Calculations on InGa5N4As2 (P1) with vdW-DF2 (remark: doubtful: it includes the strain energy of another functional's geometry) yield a formation energy of -0.02 eV atom⁻¹. With HSE06, we obtain for ordered In0.5Al0.5S (C2/c) (lattice parameters set to InAlSe2 values) a calculated minimum vertical band gap of 2.133 eV. Calculations on Ge2N2O (I4/mmm) with SevenNet-l3i5 (machine-learned potential) yield a formation energy of -0.33 eV atom⁻¹. Calculations on Sc2TiZn (P4/mmm) with HSE06 (remark: without LO-TO splitting) yield a top zone-centre optical mode of 235 cm⁻¹.